Computed values

crystal  case  functional  remark  result
a-In–Ga–Zn–O with cation ratio In:Ga:Zn = 1:2:1  O atom (bonded to 3 Ga; 2.92 Å from the defect) at an O vacancy (charge +2; the missing O was bonded to 3 Ga; nearest metals Ga at 2.0 Å, Ga at 2.1 Å, Ga at 2.2 Å, Zn at 2.7 Å and Zn at 3.1 Å)  r2SCAN  such values missed their lab check; a learned potential made the glass  ¹⁷O quadrupole coupling constant (C_Q) 5.88 MHz; electric-field-gradient (EFG) asymmetry η 0.27
a-In–Ga–Zn–O with cation ratio In:Ga:Zn = 5:1:6  Zn atom (bonded to 4 O at 1.90 to 2.11 Å), non-defective cell, melt-quench realization 4  r2SCAN with semicore states  such values missed their lab check; a learned potential made the glass  ⁶⁷Zn quadrupolar coupling constant C_Q 29.5 MHz
clean TiN(100) versus NH₂/NH-terminated amorphous Si₃N₄ (4.3 and 4.3 nm⁻², respectively)  initial uptake of tricarbonyl(trimethylenemethane)ruthenium with no inhibitor, precursor gas at 10 Pa  transition-state theory on r2SCAN+rVV10 (no better than guessing on published processes)  this method missed its lab check on sticking probabilities; first steps on ideal surfaces, not a film's selectivity; one patch of a glass that a learned potential made; the limits are for a further step that takes 1 s or no time; the slab has a lower form; this approach missed its lab check on selectivity  lower bound on log₁₀(r_TiN(100)/r_Si₃N₄) at 150 °C 9.4; lower bound on log₁₀(r_TiN(100)/r_Si₃N₄) at 250 °C 5.3; lower bound on log₁₀(r_TiN(100)/r_Si₃N₄) at 350 °C 2.3; upper limit of log10 of the uptake rate on TiN(100) over that on Si₃N₄ at 150 °C 13.4; upper limit of log10 of the uptake rate on TiN(100) over that on Si₃N₄ at 250 °C 13.8; upper limit of log10 of the uptake rate on TiN(100) over that on Si₃N₄ at 350 °C 12.1
bare TiN(100) vs. amorphous SiO₂ (4.1 OH nm⁻²)  initial uptake of bis(ethylbenzene)molybdenum after the inhibitor acetic acid (100 Pa; a full layer wherever it stays), precursor gas at 10 Pa  transition-state theory on rev-vdW-DF2//r2SCAN+rVV10 (no better than guessing on published processes)  this method missed its lab check on sticking probabilities; first steps on ideal surfaces, not a film's selectivity; one patch of a glass that a learned potential made; the slab has a lower form; this approach missed its lab check on selectivity; uptake on SiO2 is rough; uptake on TiN(100) is rough  log₁₀ of the uptake-rate ratio of TiN(100) to SiO₂ at 150 °C -20.2